## InZnAsTe [#31]
DFT (r2SCAN) results
r2SCAN high-frequency relative permittivity: 9.91

## Hg2ZnS3 [Cmc21]
DFT (r2SCAN) results
r2SCAN high-frequency relative permittivity: 7.67

## Ga<sub>2</sub>Si<sub>2</sub>O<sub>7</sub> [#14]
DFT (r2SCAN) results
r2SCAN high-frequency relative permittivity: 3.05

## HgCa<sub>2</sub>Se<sub>3</sub> [#15]
DFT (r2SCAN) results
r2SCAN high-frequency relative permittivity: 8.43

## InCd<sub>2</sub>AgSe<sub>4</sub> [#121]
DFT (r2SCAN) results
r2SCAN high-frequency relative permittivity: 7.33

## CuSr<sub>2</sub>O<sub>2</sub>Cl [#166]
DFT (r2SCAN) results
r2SCAN high-frequency relative permittivity: 3.50

## GaCd<sub>2</sub>CuTe<sub>4</sub> [#121]
DFT (r2SCAN) results
r2SCAN high-frequency relative permittivity: 9.47

## TaNdBa<sub>2</sub>O<sub>6</sub> [#225]
DFT (r2SCAN) results
r2SCAN high-frequency relative permittivity: 4.30

## spinel Al<sub>2</sub>CdSe<sub>4</sub>
DFT (r2SCAN) results
r2SCAN high-frequency relative permittivity: 6.96

## La<sub>2</sub>H<sub>4</sub>Se [#166]
DFT (r2SCAN) results
r2SCAN high-frequency relative permittivity: 6.55

## Bi<sub>2</sub>Sr<sub>2</sub>S<sub>5</sub> [#164]
DFT (r2SCAN) results
r2SCAN high-frequency relative permittivity: 7.48

## zircon-type VYO<sub>4</sub>
DFT (r2SCAN) results
r2SCAN high-frequency relative permittivity: 3.96

## HgCaO<sub>2</sub> [#166]
DFT (r2SCAN) results
r2SCAN high-frequency relative permittivity: 3.92

## La3Zn3Ge2SbO14 [P321]
DFT (r2SCAN) results
r2SCAN high-frequency relative permittivity: 3.73

## CuBi<sub>2</sub>CsS<sub>4</sub> [#36]
DFT (r2SCAN) results
r2SCAN high-frequency relative permittivity: 9.58

## ordered MgSe<sub>0.75</sub>S<sub>0.25</sub> [#160]
DFT (r2SCAN) results
r2SCAN high-frequency relative permittivity: 4.14

## chalcopyrite SnZnAs<sub>2</sub> [#122]
DFT (r2SCAN) results
r2SCAN high-frequency relative permittivity: 13.66
measured: electronic permittivity = 13 (in the basal plane)

## Ga<sub>2</sub>AgAsSe<sub>2</sub> [#119]
DFT (r2SCAN) results
r2SCAN high-frequency relative permittivity: 9.35

## Na3SbSe3 [P213]
DFT (r2SCAN) results
r2SCAN high-frequency relative permittivity: 5.58

## PaSbO<sub>5</sub> [#15]
DFT (r2SCAN) results
r2SCAN high-frequency relative permittivity: 4.30

## M'-TaYO<sub>4</sub> [#13]
DFT (r2SCAN) results
r2SCAN high-frequency relative permittivity: 4.30

## AlGeO<sub>3</sub> [#162]
DFT (r2SCAN) results
r2SCAN high-frequency relative permittivity: 3.30

## ZrCuCsS<sub>3</sub> [#63]
DFT (r2SCAN) results
r2SCAN high-frequency relative permittivity: 7.00

## CsLa2CuSe4 [Cmcm]
DFT (r2SCAN) results
r2SCAN high-frequency relative permittivity: 6.22

## GaZn<sub>2</sub>AgO<sub>4</sub> [#31]
DFT (r2SCAN) results
r2SCAN high-frequency relative permittivity: 4.68

## NdCsTe<sub>2</sub> [#166]
DFT (r2SCAN) results
r2SCAN high-frequency relative permittivity: 5.96

## rhombohedral perovskite AlBiO<sub>3</sub>
DFT (r2SCAN) results
r2SCAN high-frequency relative permittivity: 5.43

## cubic Na<sub>3</sub>PSe<sub>4</sub> [#217]
DFT (r2SCAN) results
r2SCAN high-frequency relative permittivity: 4.82

## BeZn<sub>3</sub>S<sub>4</sub> [#121]
DFT (r2SCAN) results
r2SCAN high-frequency relative permittivity: 5.33

## Ca<sub>2</sub>GeO<sub>4</sub> [#55]
DFT (r2SCAN) results
r2SCAN high-frequency relative permittivity: 3.70

## In2TeS2 [Cmc21]
DFT (r2SCAN) results
r2SCAN high-frequency relative permittivity: 6.74

## AlLaBaO<sub>4</sub> [#19]
DFT (r2SCAN) results
r2SCAN high-frequency relative permittivity: 3.84